Simulation summary

Crystal & Symmetry & Case & Theory & Remark & Substitutional energy [eV] \\
\hline
tetragonal ZrNbCN & P4/mmm, No. 123 & P-on-C substitution, under +3.6% of biaxial strain in the (001) plane (on the ordered crystal's own axes), 1 in 8 & WC & doubtful: it includes the strain energy of another functional's geometry & 0.4 \\
bcc Ta & - & Nb at a substitutional site, 1 in 32 & PBEsol & - & 0.0 \\